- CaSr5As4 (P-3m1): MVS direction-averaged hole mass m$_{h}$ (harmonic mean) 0.467 mₑ